First-principles data

YZr<sub>2</sub> [Cmcm] was studied in DFT-r2SCAN, where its absorption of a small sphere in water (400 to 700 nm) equals 13 μm²/μm³ and its absorption of a small sphere in water (700 to 1350 nm) equals 4.3 μm²/μm³.

Within DFT-r2SCAN, GdY<sub>3</sub>Ag<sub>4</sub> [P4/mmm] is found to have a resistivity times mean free path along worst axis of 17.3 ×10⁻¹⁶ Ω m².

Within DFT-r2SCAN, Mg<sub>3</sub>Zn<sub>4</sub> [P6<sub>3</sub>/m] (remark: metallic, and in good metals electrons carry most of the heat) is found to have a bulk over shear modulus of 3.60, a longitudinal sound speed of 4.13 km/s, a transverse sound speed of 1.86 km/s, a mean sound speed of 2.10 km/s, a Debye temperature of 243 K and a minimum lattice thermal conductivity of 0.66 W/(m K).

C9H12N2O6 [P1] was studied in r2SCAN+rVV10 shifted to the HSE06 gap, where its onset of direct absorption at 1 per μm equals 4.34 eV, its calculated onset above band gap equals 0.01 eV, its onset of direct absorption at 10 per μm equals 4.48 eV, its direct absorption at 589 nm equals 0.00 per μm and its efficiency of an ideal solar cell 0.5 μm thick by direct absorption equals 0.0 %.

Rb<sub>2</sub>AgCuBr<sub>4</sub>Cl<sub>2</sub> [I4/mmm] was studied in r2SCAN+U+rVV10, where its plasma frequency equals 1.83 eV, its rms Fermi velocity equals 4.59 ×10⁵ m/s, its resistivity times mean free path equals 69.9 ×10⁻¹⁶ Ω m², its lowest plasma frequency equals 1.21 eV, its highest plasma frequency equals 2.07 eV and its resistivity times mean free path along best axis equals 55.1 ×10⁻¹⁶ Ω m².

Within DFT-r2SCAN, BaCaAs<sub>2</sub>O<sub>7</sub> [P-1] is found to have a shear modulus of 20.6 GPa, a Young's modulus of 55.6 GPa, a Poisson ratio of 0.35, a density of 4.41 g/cm³, a hydrostatic bulk modulus of 59.2 GPa and a universal anisotropy index of 4.6.

SrMgB<sub>2</sub>O<sub>5</sub> [P2<sub>1</sub>/c] was studied in DFT-r2SCAN, where its electron density of states mass equals 0.50 m_e, its effective density of conduction states at 300 K equals 9e+18 per cm³, its distance to the next conduction band equals 0.87 eV, its hole mass equals 5.5 m_e, its hole density of states mass equals 8.0 m_e and its effective density of valence states at 300 K equals 5.7e+20 per cm³.

Hf<sub>2</sub>ZrNiPd<sub>3</sub>As<sub>4</sub> [Pm] was studied in DFT-r2SCAN, where its field gradient Vzz (Zr) equals -2.58 ×10²¹ V/m², its field gradient's asymmetry (Zr) equals 0.14, its quadrupole coupling size (Zr) equals 11.0 MHz, its highest NQR line (Zr) equals 3.28 MHz, its field gradient Vzz (Ni) equals 4.21 ×10²¹ V/m² and its field gradient's asymmetry (Ni) equals 0.28.

Within r2SCAN+rVV10, LaY<sub>4</sub>Te<sub>5</sub> [Immm] is found to have a bulk modulus of 67 GPa.

Within DFT-r2SCAN, WMoC [P2<sub>1</sub>/c] is found to have a plasma frequency of 4.63 eV, a rms Fermi velocity of 4.52 ×10⁵ m/s, a resistivity times mean free path of 11.1 ×10⁻¹⁶ Ω m², a lowest plasma frequency of 4.06 eV, a highest plasma frequency of 4.90 eV and a resistivity times mean free path along best axis of 9.94 ×10⁻¹⁶ Ω m².

Within r2SCAN + spin-orbit coupling, PbCdIn<sub>2</sub>Br<sub>6</sub> [P4mm] is found to have a valence spin splitting of 23 meV, a valence spin splitting coefficient α of 0.25 eV Å, a conduction spin splitting of 180 meV and a conduction spin splitting coefficient α of 0.70 eV Å.

LaPtSnSi [P2<sub>1</sub>/m] was studied in DFT-r2SCAN, where its plasma frequency equals 4.17 eV, its rms Fermi velocity equals 6.58 ×10⁵ m/s, its resistivity times mean free path equals 19.9 ×10⁻¹⁶ Ω m², its lowest plasma frequency equals 3.09 eV, its highest plasma frequency equals 4.64 eV and its resistivity times mean free path along best axis equals 16.0 ×10⁻¹⁶ Ω m².

Ag2ZrCl6 [R-3] was studied in r2SCAN+rVV10, where its formation energy equals -1.50 eV per atom.

TiAgSn [P6<sub>3</sub>/mmc] was studied in DFT-r2SCAN, where its plasma frequency equals 2.00 eV, its rms Fermi velocity equals 2.57 ×10⁵ m/s, its resistivity times mean free path equals 36.9 ×10⁻¹⁶ Ω m², its lowest plasma frequency equals 1.30 eV, its highest plasma frequency equals 2.93 eV and its resistivity times mean free path along best axis equals 21.2 ×10⁻¹⁶ Ω m².

CaLaPd<sub>2</sub>Pt<sub>6</sub>B<sub>2</sub> [P6/mmm] was studied in DFT-r2SCAN, where its field gradient Vzz (Ca) equals 3.09 ×10²¹ V/m², its field gradient's asymmetry (Ca) equals 0.00, its quadrupole coupling size (Ca) equals 3.04 MHz, its highest NQR line (Ca) equals 0.652 MHz, its field gradient Vzz (La) equals 14.4 ×10²¹ V/m² and its field gradient's asymmetry (La) equals 0.00.

Within DFT-r2SCAN, Cs<sub>2</sub>Na<sub>3</sub>TlO<sub>4</sub> [P2<sub>1</sub>/c] is found to have a mean Bader basin volume (Cs) of 34.2 Å³, a mean Bader basin volume (Na) of 8.6 Å³, a mean Bader basin volume (Tl) of 20.5 Å³ and a mean Bader basin volume (O) of 19.2 Å³.